Computed values

[r2SCAN] amorphous-phase InGaZnO4, O atom (bonded to 1 In, 1 Ga and 1 Zn; 2.71 Å from the defect) at interstitial H (charge -1; as H on metal; nearest metals In at 1.8 Å, In at 2.0 Å, Ga at 3.0 Å, Ga at 3.0 Å and In at 3.1 Å) (remark: such values missed their lab check; a learned potential made the glass; usually not the lowest form at this charge; includes a lasting rearrangement of the glass; the sign means little, as η is near 1): ¹⁷O QCC (C_Q) = 4.59 MHz, EFG asymmetry parameter η = 0.96